Computed values

PBEsol gives orthorhombic BaAg2SnSe4 (space group I222) a formation energy from the elements of -0.71 eV per atom. HSE06 predicts that orthorhombic Ba2OI2 (space group Ibam) has a calculated direct gap E_g^dir of 4.27 eV. r2SCAN gives rhombohedral Ba3Al5 (space group R-3m) a mass density of 3.90 g/cm^3, an energy relative to competing phases of 19 meV/atom, an energy of cohesion of 3.29 eV per atom and a total DOS at the Fermi energy of 0.34 per eV per atom. r2SCAN predicts that hexagonal HfTaBe2B2 (space group P6_3/mmc) has a shear modulus G of 209 GPa and a modulus of elasticity of 475 GPa. r2SCAN+U predicts that Fe2MoO6 (space group P42/mnm) has a net magnetization of 0.00 Bohr magnetons per atom. r2SCAN gives hexagonal RhIrB2 (space group P-6m2) an atomic volume of 10.6 Å³ per atom. r2SCAN gives LiBa2InO4 (space group I-4) a mass density of 5.69 g/cm^3, an energy relative to competing phases of 113 meV/atom and an energy of cohesion of 4.69 eV per atom. r2SCAN predicts that orthorhombic CaBeF4 (space group Cmcm) has a calculated direct gap E_g^dir of 9.00 eV. PBE predicts that orthorhombic TmCoNi2Be2 (space group Cmmm) (remark: 4f moments left out) has a net magnetization of 0.00 Bohr magnetons per atom. RPBE against the same mixture predicts that ZrNH (space group F-43m) (compare: mixture) has a ΔE_RPBE vs. competing-phase mixture of 68 meV/atom. r2SCAN+D4 gives monoclinic Ag2HgS2 (space group C2/m) a frequency of the lowest Γ-point optical mode of 32 cm-1 and a maximum phonon frequency ω_max at the Gamma point (no NAC) of 341 cm-1. r2SCAN+U gives Li2MgF4 (space group C2/m) a mass density of 2.76 g/cm^3.